compound & case & functional & remark & result \\
\hline
a regular Si-Si bond with added OH near the interface of nitrided SiO2 on Si(001) & 1.2 Å into the Si from interface 1 & HISS & one site in one model; a lower structure may be missing; not checked against measurements & binding energy of OH (positive for bound) referenced to the free OH radical, E$_{F}$ at the valence-band maximum of Si 4.22 eV; binding energy (positive if bound) relative to a free OH radical, Fermi level at mid-gap of Si 3.51 eV; binding energy (positive if bound) relative to a free OH radical, Fermi level at the CBM of Si 2.81 eV \\
an In dangling bond (backed by two As and two O) with added OH near the interface of Al2O3 on In-terminated InAs(001) & 1.0 Å into the InAs from interface 1, the upper cation-terminated (001) face of InAs against Al2O3 & HSE06 & one site in one model; the site was built around H, so may be tight; a lower structure may be missing; the passivant also bonds to other atoms; not checked against measurements & OH removal energy to a free OH radical with E$_{F}$ at the InAs valence-band maximum 1.71 eV; energy released on binding a free OH radical, Fermi level at the middle of the InAs band gap 1.83 eV; binding energy (bound if positive) w.r.t. the free OH radical, n-type limit with E$_{F}$ at the CBM of InAs 1.95 eV \\
As dangling bond (backed by one Al, one Ga and one In) with added OH near the interface of Al2O3 on As-terminated In0.5Ga0.5As(001) & 1.1 Å beneath the top (001) surface of In$_{0.5}$Ga$_{0.5}$As, As-terminated, in contact with Al$_{2}$O$_{3}$, interface 1 & r²SCAN & one site in one model; the site was built around H, so may be tight; a lower structure may be missing; the passivant doesn't stay bonded at the defect; the defect moves or rebonds away from this site; not checked against measurements & binding energy (positive if bound) relative to a free OH radical, charge 0 before and after 4.23 eV; OH removal energy to a free OH radical with E$_{F}$ at the In$_{0.5}$Ga$_{0.5}$As valence-band maximum 3.95 eV; energy released on binding a free OH radical, Fermi level at the middle of the In$_{0.5}$Ga$_{0.5}$As band gap 4.04 eV; binding energy (bound if positive) w.r.t. the free OH radical, n-type limit with E$_{F}$ at the CBM of In$_{0.5}$Ga$_{0.5}$As 4.14 eV \\
N dangling bond (backed by three Ga) with added OH near the interface of Si3N4 on the polar faces of GaN & 1.0 Å from the Si$_{3}$N$_{4}$/N-face GaN(000$\bar{1}$) interface (interface 2), on the GaN side & HSE06 & one site in one model; the site was built around H, so may be tight; a lower structure may be missing; a nearby site is lower; a lower state of another sort isn't counted; its depth differs with its charge; not checked against measurements & binding energy (positive if bound) relative to a free OH radical, charge 0 before and after 2.02 eV; energy released on binding a free OH radical, Fermi level at the middle of the GaN band gap 1.80 eV; binding energy (bound if positive) w.r.t. the free OH radical, n-type limit with E$_{F}$ at the CBM of GaN 0.19 eV \\